IrCaSi₂ (Cmcm) was studied in r²SCAN, where its 5d-projected electron count per Ir site in the occupied bands equals 8.2, its occupied Ir 5d band centre relative to E_F equals -3.79 eV, its 3p-projected electron count per Si site in the occupied bands equals 3.0 and its occupied Si 3p band centre relative to E_F equals -3.86 eV.